Simulation summary

CeHfO2N (space group Pna21)
functional: r2SCAN
atomic volume: 14 Å³/atom

AgMg2InO4 (space group P-3m1), (10-10) facet
functional: r2SCAN
surface energy γ: 1.2 J/m^2

Sc3Co2C3 (space group I4/mmm)
functional: r2SCAN
max. atomic moment: 1.71 μB
magnetic polarization J: 0.00 T
modulus of the electron spin polarization P(EF): 0.00 %
magnetic energy difference ΔE = E_other − EFM (lowest-energy other order): -41 meV per magnetic atom

HgTi3S4 (space group P2)
functional: r2SCAN
magnetization M: 0.0 Bohr magnetons per atom